First-principles data

Formula, Space group, System, Functional, Remark, Result
NaHgBiF6, P3, "neutral F_{i}, supercell of 27 atoms", DFT (r2SCAN), doubtful, calculated widest gap near the Fermi level 2.623 eV
CaNiPN, P4/nmm, "(100) facet, 9.0 Å thick layer", hybrid DFT (HSE06), -, work function 3.22 eV
Heusler NbCo2Al, Fm-3m, "(110) surface, 4.2 Å film", DFT (r2SCAN), -, density of states within about 0.2 eV of the Fermi level 0.821 states/eV per atom; spin polarisation near the Fermi level 2.09 %; largest spin moment on one atom 0.739 μB
LaGaAl, P63/mmc, "In substituting for Al, 1 in 8", DFT (r2SCAN), -, density of states within about 0.4 eV of the Fermi level 0.533 states/eV per atom